Simulation summary

According to r2SCAN, a near-interface O vacancy with both H and F added, for a-SiO<sub>2</sub> on a-InGaZnO<sub>4</sub> (at a depth of 5.6 Å in amorphous SiO<sub>2</sub> from interface 1) (remark: one site in one model; not checked against measurements) has a binding energy (positive if bound) relative to a free H atom and a free F atom (charge +2 before and after) of 8.21 eV, a binding energy (positive if bound) relative to a free H atom and a free F atom (charge 0 before and after) of 7.94 eV, a binding energy (positive if bound) relative to a free H atom and a free F atom (Fermi level at the VBM of amorphous InGaZnO4) of 8.21 eV, a binding energy (positive if bound) relative to a free H atom and a free F atom (Fermi level at mid-gap of amorphous InGaZnO4) of 8.21 eV and a binding energy (positive if bound) relative to a free H atom and a free F atom (Fermi level at the CBM of amorphous InGaZnO4) of 8.21 eV.